Calculated properties

We ran r²SCAN+rVV10 on H adsorbed on clean InP(110), coverage 4.1 nm⁻² (A = 1.47 nm² per surface cell) (remark: from a provisional projection) and found that its mean H-P ICOHP for added H bonded to 1 P is -6.39 eV and its mean ICOBI per H–P bond, added H with 1 P neighbours is 0.96.